Computed values

Ba-Pd compound Ba2Pd3 (space group Cmce) by DFT-r2SCAN => modulus of rigidity 17.9 GPa, Young modulus 48.7 GPa, Poisson's ratio 0.36, calculated density 7.75 g cm⁻³, bulk modulus −V(∂P/∂V) 56.6 GPa, elastic anisotropy index Aᵁ 0.80
Ba-Mg-Au compound BaMg2Au2 (space group I4/mmm) by DFT-r2SCAN (remark: metallic, and in good metals electrons carry most of the heat) => electronic heat conductivity λe at 300 K by the Wiedemann–Franz–Lorenz law 50 W m⁻¹ K⁻¹, Pugh's ratio B/G 2.59, speed of longitudinal sound waves 3.10 km s⁻¹, vt 1.57 km s⁻¹, mean sound speed 1.75 km s⁻¹, Debye temperature (ΘD) 178 K, minimal lattice thermal conductivity (k_min) 0.40 W m⁻¹ K⁻¹
AuAs (gold arsenide) (space group P4_2/mmc) by DFT-r2SCAN => unscreened plasma energy of the conduction electrons 3.93 eV, lowest of the three principal unscreened plasma energies 3.71 eV, lowest plasmon energy 0.83 eV, interband transition threshold 0.93 eV, energy width of the transparent range above the plasmon 0.10 eV, solar absorptance αs (opaque) 51 %
Ca-Pa-Ir compound Ca2PaIr2 (space group C2/c) by DFT-r2SCAN => mean net atomic charge of Ca from Bader analysis 1.34 e, mean net atomic charge of Pa from Bader analysis 1.13 e, mean net atomic charge of Ir from Bader analysis -1.91 e
AcZrRuO6 (actinium zirconium ruthenium oxide) (space group P312) by DFT-r2SCAN => me* (DOS) 6.6 m_0, CB effective density of states at 300 K 4.2e+20 per cm³, splitting between the lowest CB and the next like-spin CB 0.12 eV, mh 10 m_0, hole DOS mass mdh 13 m_0, hole effective density of states (Nv) at 300 K 1.1e+21 per cm³
Zr-Pt-Zn compound Zr11Pt4Zn9 (space group Cmmm) by DFT-r2SCAN => spin contribution to the total magnetic moment with SOC 1.26 μB per formula unit
TlGeF3 (space group P2_1/m) by r2SCAN+rVV10 shifted to the HSE06 gap => long-wavelength index of refraction 1.82, high-frequency dielectric constant ε∞ 3.32, refractive index at 589 nm 1.87, static electronic birefringence 0.070, Δn at 589 nm 0.095, Abbe number Vd 22
AlB2-type CaSi2 by DFT-r2SCAN => plasma energy 6.20 eV, r.m.s. Fermi speed 7.68 ×10⁵ m/s, figure of merit ρ0λ 10.4 ×10⁻¹⁶ Ω m², plasma frequency along the direction where it is lowest 3.67 eV, maximum plasma energy ħω_p 7.14 eV, best-axis ρλ 7.96 ×10⁻¹⁶ Ω m²
Mg-Ir-Pd compound Mg3IrPd2 (space group Cmmm) by DFT-r2SCAN => minimum magnesium–iridium bond distance d_min 2.67 Å, minimum magnesium–palladium bond distance d_min 2.68 Å
C12H14O2S (space group P-1) by r2SCAN+rVV10 => ∂Eg/∂p -143 meV/GPa, computed derivative of the band gap with respect to ln V 1.83 eV, computed dE_g^dir/d ln V 1.53 eV, bulk modulus −V(∂P/∂V) 12.8 GPa
Mg14GaAl (space group Amm2) by DFT-r2SCAN (remark: metallic, and in good metals electrons carry most of the heat) => Pugh's ratio B/G 2.21, speed of longitudinal sound waves 5.71 km s⁻¹, vt 3.03 km s⁻¹, mean sound speed 3.39 km s⁻¹, Debye temperature (ΘD) 363 K, minimal lattice thermal conductivity (k_min) 0.85 W m⁻¹ K⁻¹
K2PdF6 (potassium palladium fluoride) (space group P-3m1) by DFT-r2SCAN => minimum palladium–fluorine bond distance d_min 1.92 Å, minimum potassium–fluorine bond distance d_min 2.82 Å